{"compound": "O_i near the m-HfO2(001)/a-SiO2 interface", "system": "6.3 Å into the monoclinic HfO2 from interface 1, bonded to 3 Hf + 1 O at charge +2, bonded to 3 Hf at charge -2", "method": "HISS", "remark": "one site in one model; shallow levels aren't counted; the defect moves or rebonds away from this site; its depth differs with its charge", "equilibrium defect charge state for E_F at the monoclinic HfO2 VBM [e]": 2, "lowest-energy charge state with E_F at the CBM of monoclinic HfO2 [e]": -2}